PBEsol gives Sr₂TiFeO₆ (Fm3̄m, cubic) (uniaxial strain ∥ [110]: +1.5%) (remark: doubtful) a density of states within about 0.2 eV of the Fermi energy of 0.325 states/eV per atom, a spin polarisation near the Fermi level of -98.19 %, a maximum site-projected spin moment of 1.560 Bohr magnetons, an E(ε) − E(0) of 2.182 meV/atom and a uniaxial stress (tension positive) of 4.263 GPa.
PBEsol predicts that TaNb₃N₄ (Pmm2, orthorhombic) (-1% (001) biaxial strain) has a density of states within about 0.2 eV of the Fermi energy of 0.194 states/eV per atom, an E(ε) − E(0) of 4.744 meV/atom and an average in-plane stress (σ_xx + σ_yy)/2 (tensile > 0) of -7.332 GPa.
LDA predicts that TiTaNb2N4 (P3m1) (on the lattice of ZrTaNb2N4) has a density of states within about 0.2 eV of the Fermi energy of 0.280 states/eV per atom.
TPSS predicts that NbCr2Si6 (C222) (-2% biaxial strain in the (001) plane) has a density of states within about 0.2 eV of the Fermi energy of 0.472 states/eV per atom.
PBEsol predicts that InGaPSb (P3m1) has a density of states within about 0.2 eV of the Fermi energy of 0.176 states/eV per atom.
PBEsol predicts that Hf₂ZrTiN₄ (P2/m, monoclinic) (-1.5% (001) biaxial strain) has a density of states within about 0.2 eV of the Fermi energy of 0.373 states/eV per atom, an E(ε) − E(0) of 7.588 meV/atom and an average in-plane stress (σ_xx + σ_yy)/2 (tensile > 0) of -7.405 GPa.
SCAN gives PtZnSi (F-43m) a density of states within about 0.2 eV of the Fermi energy of 0.371 states/eV per atom and an average Fermi velocity of 10.51 10⁵ m/s.
PBEsol predicts that CSi4 (R3m) has a density of states within about 0.2 eV of the Fermi energy of 0.165 states/eV per atom.
r²SCAN+rVV10 predicts that NbSnSe2Te2 (P2/m) has a density of states within about 0.2 eV of the Fermi energy of 0.367 states/eV per atom.
LDA gives CuAl5 (Amm2) a density of states within about 0.2 eV of the Fermi energy of 0.406 states/eV per atom.
PBE predicts that BaAl₄ (I4/mmm, tetragonal) (-4.5% (100) biaxial strain, out-of-plane dimension fixed) has a density of states within about 0.2 eV of the Fermi energy of 0.271 states/eV per atom, an E(ε) − E(0) of 44.34 meV/atom and an average in-plane stress (σ_xx + σ_yy)/2 (tensile > 0) of -7.392 GPa.
LDA predicts that aluminum telluride (Al₂Te₃) (P3̄m1, trigonal) has a density of states within about 0.2 eV of the Fermi energy of 0.327 states/eV per atom.
PBEsol predicts that GdTiO₃ (Pm3̄m, cubic) (remark: doubtful) has a density of states within about 0.2 eV of the Fermi energy of 0.900 states/eV per atom and a spin polarisation near the Fermi level of -71.40 %.
PBEsol gives IrFeCoSi (F-43m) a density of states within about 0.2 eV of the Fermi energy of 1.109 states/eV per atom, an average Fermi velocity of 2.366 10⁵ m/s, a spin polarisation near the Fermi level of -61.28 % and a maximum site-projected spin moment of 2.675 Bohr magnetons.
PBEsol+SOC predicts that a 2D form of GeIn₂Te₄ (at the lattice parameters of GeBi₂Te₄) (remark: doubtful) has a density of states within about 0.2 eV of the Fermi energy of 0.219 states/eV per atom.
r²SCAN+D3(BJ) predicts that Hg₃STe₂ (P3̄m1, trigonal) (at the lattice parameters of Cd₃STe₂) has a density of states within about 0.2 eV of the Fermi energy of 0.435 states/eV per atom.
LDA predicts that HfVSe4 (P2/m) has a density of states within about 0.2 eV of the Fermi energy of 0.555 states/eV per atom, a spin polarisation near the Fermi level of 54.71 % and a maximum site-projected spin moment of 0.994 Bohr magnetons.
LDA gives Zr2SSeTe2 (P3m1) (+6.75% shear strain between [11-20] and [1-100]) a density of states within about 0.2 eV of the Fermi energy of 0.222 states/eV per atom, an E(ε) − E(0) of 13.07 meV/atom and a shearing stress of 2.394 GPa.
PW91 predicts that D022 niobium trialuminide (I4/mmm, tetragonal) ([110]–[001] shear strain: +2.25%) has a density of states within about 0.2 eV of the Fermi energy of 0.131 states/eV per atom.
LDA gives VMnAl2B2 (Amm2) a density of states within about 0.2 eV of the Fermi energy of 0.400 states/eV per atom, a spin polarisation near the Fermi level of 24.81 % and a maximum site-projected spin moment of 1.088 Bohr magnetons.
PBEsol predicts that Ni3Sn3Sb (Cm) (+1.5% biaxial strain in the (100) plane) has a density of states within about 0.2 eV of the Fermi energy of 0.468 states/eV per atom.
r2SCAN predicts that KPtIn (F-43m) has a density of states within about 0.2 eV of the Fermi energy of 0.462 states/eV per atom and an average Fermi velocity of 4.670 10⁵ m/s.
PBEsol gives Ga2PSb (P3m1) (on the lattice of In2PSb) a density of states within about 0.2 eV of the Fermi energy of 0.092 states/eV per atom, a G_Hill of 25.48 GPa, a VRH Young's modulus of 52.87 GPa, a second-order elastic constant C11 of 53.92 GPa, a second-order elastic constant C12 of 5.08 GPa and a second-order elastic constant C13 of -2.39 GPa.
PBE gives LaCu₂ (P6/mmm, hexagonal) a density of states within about 0.2 eV of the Fermi energy of 0.611 states/eV per atom and an average Fermi velocity of 5.442 10⁵ m/s.
PBE gives Ca2TiFeO6 (P4/mmm) a density of states within about 0.2 eV of the Fermi energy of 0.266 states/eV per atom, a spin polarisation near the Fermi level of -84.21 % and a maximum site-projected spin moment of 2.212 Bohr magnetons.
WC+SOC gives TiTaCoAl₅ (P4/mmm, tetragonal) a density of states within about 0.2 eV of the Fermi energy of 0.618 states/eV per atom.
PBE predicts that Pt₃NiGeSi₃ (Pm, monoclinic) has a density of states within about 0.2 eV of the Fermi energy of 0.283 states/eV per atom.
AM05+SOC gives C49 hafnium digermanide (+1% (001) biaxial strain) a density of states within about 0.2 eV of the Fermi energy of 0.282 states/eV per atom.
PBE gives SrTl (Pm-3m) (-1.2% biaxial strain in the (001) plane) a density of states within about 0.2 eV of the Fermi energy of 0.557 states/eV per atom, an average Fermi velocity of 7.767 10⁵ m/s, an E(ε) − E(0) of 1.626 meV/atom and an average in-plane stress (σ_xx + σ_yy)/2 (tensile > 0) of -0.590 GPa.
PBEsol gives TaWAs₂ (Pmm2, orthorhombic) (-2.4% (100) biaxial strain) a density of states within about 0.2 eV of the Fermi energy of 0.386 states/eV per atom, an average Fermi velocity of 4.357 10⁵ m/s, an E(ε) − E(0) of 23.28 meV/atom and an average in-plane stress (σ_xx + σ_yy)/2 (tensile > 0) of -9.462 GPa.
PBEsol gives MgScGe2 (Amm2) (+0.8% biaxial strain in the (001) plane) a density of states within about 0.2 eV of the Fermi energy of 0.462 states/eV per atom, an average Fermi velocity of 4.258 10⁵ m/s, an E(ε) − E(0) of 1.248 meV/atom and an average in-plane stress (σ_xx + σ_yy)/2 (tensile > 0) of 1.414 GPa.
WC predicts that NiCu₃ (Cmmm, orthorhombic) (at 3 GPa) has a density of states within about 0.2 eV of the Fermi energy of 0.505 states/eV per atom and an average Fermi velocity of 5.506 10⁵ m/s.